DFT results

formula  space group  case  theory  remark  result
C7H5NO5  #2  biaxially strained by -0.75% in the (001) plane  rVV10  -  hole mass (harmonic mean over directions) 2.639 m_e; energy relative to the unstrained cell 0.079 meV/atom; mean in-plane stress, positive in tension -0.216 GPa
Ca6F6O2S  #162  -  r²SCAN+D3(BJ)-ATM  doubtful  hole mass (harmonic mean over directions) 1.945 m_e
H8N2S2Sn4  #15  biaxially strained by -2% in the (001) plane  rVV10  -  hole mass (harmonic mean over directions) 1.879 m_e; energy relative to the unstrained cell 1.260 meV/atom; mean in-plane stress, positive in tension -0.653 GPa
Zn4SSe2Te  Pmm2  at 2 GPa  r2SCAN  doubtful  hole mass (harmonic mean over directions) 0.443 m_e
C4H4FN3O  #14  -  r²SCAN+D3(BJ)  -  hole mass (harmonic mean over directions) 2.752 m_e
ordered Ba0.25Sr0.5Ca0.25Te  #10  -  MS-PBEl  -  hole mass (harmonic mean over directions) 0.403 m_e
C7Cl5N  #7  -  HISS  doubtful  hole mass (harmonic mean over directions) 3.115 m_e
ordered BeSiP1.5As0.5  #5  -  LDA  -  hole mass (harmonic mean over directions) 0.281 m_e
SnPb5Se5Te  P3m1  -  r2SCAN  doubtful  hole mass (harmonic mean over directions) 0.123 m_e
Na2LiSbS4  I-4  -  LDA  -  hole mass (harmonic mean over directions) 1.450 m_e
monoclinic O4WZn  -  biaxially strained by +2% in the (010) plane  PBEsol  doubtful  hole mass (harmonic mean over directions) 1.425 m_e
TiS2  P63mc  -  MVS  -  hole mass (harmonic mean over directions) 0.231 m_e